{"compound": "Zn-substituted GaP (F-43m, 1.56% Zn occupancy on the Ga site, 3.9×10²⁰ cm⁻³)", "system": "periodic neutral impurities, r2SCAN lattice of the undoped host, spin-orbit coupling neglected", "method": "TASK on r2SCAN geometries", "remark": "the same calculation in HSE06 missed its lab check", "computed change in the band gap on doping (between the host-like band edges) [eV]": -0.033}
{"compound": "Si-substituted InSb (F-43m, 1.56% Si occupancy on the Sb site, 2.3×10²⁰ cm⁻³)", "system": "non-SOC calculation, ordered array of charge-neutral dopants, undoped r2SCAN+rVV10 cell parameters", "method": "LAK on r2SCAN geometries", "remark": "the same calculation in HSE06 missed its lab check", "computed change in the band gap on doping (between the host-like band edges) [eV]": -0.003}
{"compound": "MgZnO₂ (Pmc2₁) with 6.25% Sb substitution for Mg (1.3×10²¹ cm⁻³)", "system": "ordered alloy host, neutral dopants in a periodic supercell, lattice fixed at undoped r2SCAN values, C_s site, without spin-orbit coupling", "method": "TASK on r2SCAN geometries", "remark": "the same calculation in HSE06 missed its lab check; another form is close in energy, and other methods may prefer it", "computed change in the band gap on doping (between the host-like band edges) [eV]": 0.204}
{"compound": "2H-MoTe2 (P63/mmc) with W on 4.17% of the Mo sites (5.4×10²⁰ cm⁻³)", "system": "bulk layered crystal, periodic array of neutral dopants, at the undoped r2SCAN+rVV10 lattice, no spin-orbit coupling", "method": "LAK on r2SCAN+rVV10 geometries", "remark": "the same calculation in HSE06 missed its lab check", "computed change in the band gap on doping (between the host-like band edges) [eV]": 0.005}
{"compound": "heavily In-doped Si₃Ge (P-4m2) with 3.12% substitution on the Ge sublattice (3.8×10²⁰ cm⁻³)", "system": "ordered alloy phase, periodic dopants in the neutral charge state, undoped r2SCAN lattice vectors, spin-orbit effects omitted", "method": "r²SCAN", "remark": "the same calculation in HSE06 missed its lab check", "computed change in the band gap on doping (between the host-like band edges) [eV]": -0.100}
{"compound": "In-site-doped InN (P63mc, [Sn]/([Sn]+[In]) = 6.25%, N_Sn = 2.0×10²¹ cm⁻³)", "system": "periodic neutral impurities, r2SCAN lattice of the undoped host, spin-orbit coupling neglected", "method": "HSE06 on r2SCAN geometries", "remark": "this method missed its lab check", "computed change in the band gap on doping (between the host-like band edges) [eV]": -0.263}
{"compound": "InAs (F-43m) with Sb on 6.25% of the As sites (1.1×10²¹ cm⁻³)", "system": "periodic array of neutral dopants, at the undoped r2SCAN+rVV10 lattice, no spin-orbit coupling", "method": "r²SCAN", "remark": "the same calculation in HSE06 missed its lab check", "computed change in the band gap on doping (between the host-like band edges) [eV]": 0.031}
{"compound": "Cu-substituted CdTe (F-43m, 6.25% Cu occupancy on the Cd site, 9.0×10²⁰ cm⁻³)", "system": "non-SOC calculation, ordered array of charge-neutral dopants, undoped r2SCAN+rVV10 cell parameters", "method": "TASK on r2SCAN geometries", "remark": "the same calculation in HSE06 missed its lab check", "computed change in the band gap on doping (between the host-like band edges) [eV]": -0.177}